Calculated properties

compound; symmetry; case; theory; remark; result
Ag/1H-MoS2 free-standing monolayer with two adjacent top-face S monovacancies (one Ag atom); -; -; RPBE on r2SCAN+rVV10 geometries; the same calculation in r2SCAN+rVV10 missed its lab check; "binding energy (at its deepest site, against the free atom, positive if bound) 1.57 eV; energy relative to the free atom (at the transition state for passing through) 3.91 eV; energy relative to an adatom on the pristine sheet (at its deepest site) -1.41 eV; energy relative to an adatom on the pristine sheet (at the transition state for passing through) 4.07 eV"
monoclinic P21/c Hf0.5Zr0.5O2 with 6.25% Al substitution on the cation sublattice and, on the O sublattice, 1.56% charge-compensating plus 3.12% uncompensated vacancies; -; stress-free, Hf15Zr15Al2O61 SQS supercell, one configuration; HSE; not checked against measurements; "shortest edge of the pseudocubic cell 5.123 Å; middle edge of the pseudocubic cell 5.146 Å; longest edge of the pseudocubic cell 5.294 Å"
RuCp2 adsorbed on fluorinated monoclinic ZrO2(-111), with 18.0 F per nm²; -; coverage 0.75 × 10¹⁴ cm⁻², molecular state; r2SCAN+rVV10; "the surface is metastable, as it has a lower form; a bond of the surface opens"; "net Bader charge on the adsorbate 0.38 e; vacuum level shift on adsorption -2.42 eV"
otherwise H-terminated Si(001)-(2×1) with rebonded SB steps; -; "reaction SiH2Cl2(g) → SiHCl2* + H* (dissociative adsorption; SiHCl2 goes to the Ge atom and H to the Si atom) at two neighbouring rebonded atoms at a step's foot (bare Si and bare Ge), surface cell area 4.73 nm²"; r2SCAN+rVV10; not checked against measurements; "adsorption energy before reaction (negative if bound) -0.37 eV; reaction energy (from the separated reactants to the product) -2.46 eV"
reaction Mo(CH2CHCH2)Cp(CO)2(g) + 18 N2O(g) → Mo(s) + 10 CO2(g) + 5 H2(g) + 18 N2(g); -; -; RPBE//rev-vdW-DF2; this method missed its lab check, putting depositions too far uphill; "electronic reaction energy -43.13 eV; reaction free energy with each gas at 1 bar (200 °C) -54.00 eV; reaction free energy with each gas at 1 bar (300 °C) -55.93 eV; reaction free energy with each gas at 1 bar (400 °C) -57.90 eV"
MgO; Fm-3m; Ti on Mg's site, in its lowest form at each charge; DD-r2SCAN; not checked against measurements; "relaxation volume (charge +1, Fermi level at the valence band top) 2.4 Å³; relaxation volume (charge +1, Fermi level at the conduction band bottom) 12.7 Å³"
Si(001)-2×1 with all other surface sites capped by H; -; band of the symmetric Si-H stretch of SiH3 bonded to Ge (one mode per cell) at the reacting site after the step SiH3CH3(g) → SiH3* + CH3* (at neighbouring atoms of two dimers in one row (bare Ge and bare Ge)), 2.4 nm² supercell; r2SCAN+rVV10; "not checked against measurements; this method's intensities are noisy on Si and Ge, and weak ones by twofold or more; the product may have lower forms"; infrared intensity (per cell, field normal to the surface) 27 km/mol
thermal ALD cycle Ta(CH3O)5 → purge → Al(C2H5)3 → purge for Al3Ta on the Al-terminated (110) surface of Al3Ta; -; doses: 10 Pa for 2 s then 100 Pa for 10 s, with 5 s purges; a mean-field microkinetic model on RPBE//rev-vdW-DF2 (worse than guessing on published processes); "this model missed its lab check; the model has no sink for the precursor's carbon, so any that stays limits growth; saturation is unsure, as dense layers rebuild the surface; no growth of Al3Ta, with solid Al2O3 favoured; that may be false, as this functional puts deposition too far uphill; not yet steady"; "net Al growth per cycle (200 °C) 0.037 atoms/nm²; net Ta growth per cycle (200 °C) 0.049 atoms/nm²"